Pt(111) (clean surface), C atom (in C5MoO5; bonded to O and Mo, and to Pt of the surface; one of 3 alike) of reacted Mo(CO)6 (split into C5MoO5 (on Pt) and CO (on Pt)), adsorption density 0.94 nm⁻² | PBEsol ΔSCF on r2SCAN+rVV10 geometries (remark: its lab check passed, but had no case like this; other products may be lower) | E_B(C 1s) (E_F = 0, calibrated to one experimental line): 285.40 eV
bare GaN(10-10) surface, C atom (in C2H6N; bonded to 3 H and N; one of 2 alike) of reacted SiH(NMe2)3 (split into C4H13N2Si (on Ga and N) and C2H6N (on Ga)), adsorption density 1.01 nm⁻² | r2SCAN ΔSCF on r2SCAN+rVV10 geometries (remark: its lab check passed, but had no case like this; other products may be lower) | C 1s core-level binding energy (CLBE, from the surface's pre-adsorption vacuum level, aligned to one measured peak): 290.14 eV